Calculated properties

orthorhombic BaSnZr2O6 (space group Amm2) by MACE-MPA-0 (machine-learned potential) => formation energy from the elements -2.96 eV per atom
tetragonal Ir2Si3 (space group P-4c2) by PBEsol => formation energy from the elements -0.43 eV per atom
Ag2GeSSe2 (space group Cmc21) by r2SCAN => a 12.28 angstrom, unit-cell parameter b 7.226 angstrom, lattice parameter c 6.594 angstrom, density 5.432 g/cc, avg. NN distance rNN 2.387 angstrom
tetragonal Cu3Ag (space group I4/mmm), lattice fixed to that of Cu3In by mBEEF => density of states within about 0.2 eV of the Fermi energy 0.310 states/eV per atom
MgLa2NiIn (space group P4/mmm) by PBEsol => calculated energy gap 0.00 eV
tetragonal Cd2Hg2ZnTe5 (space group I-4m2) by MACE-MPA-0 (machine-learned potential) => formation energy from the elements -0.36 eV per atom
hexagonal RbKNaSb (space group P6_3mc) by PET-MAD-S 1.6+D3(BJ) (machine-learned potential) => Voigt–Reuss–Hill shear modulus 9.82 GPa, E_Hill 23.91 GPa, relative total energy (P-3m1 phase taken as zero) 4.60 meV per atom, ν_VRH 0.218, polycrystalline P-wave velocity 3.066 km/s, isotropic aggregate VS 1.841 km/s
orthorhombic TiHf2VO8 (space group C222) by HSE06 => maximum local spin moment 0.875 μB
monoclinic C4H4I2ZnN2 (space group C2/c) by HSE06+D3(BJ) (remark: doubtful: it includes the strain energy of another functional's geometry) => formation energy from the elements -0.17 eV per atom
monoclinic VSSe (space group Cm), alternating spin-up and spin-down (010) planes by rev-vdW-DF2 => density of states within about 0.4 eV of the Fermi energy 0.755 states/eV per atom, maximum local spin moment 0.002 μB, energy difference E − EFM (reference initialized as FM) 10.75 meV per V atom
tetragonal ZnY2SiN4 (space group I-42m) by r2SCANh => calculated energy gap 1.78 eV
trigonal Hg3SSe2 (space group P3m1), uniaxial [0001] strain of +2% by HSE06 => calculated energy gap 0.00 eV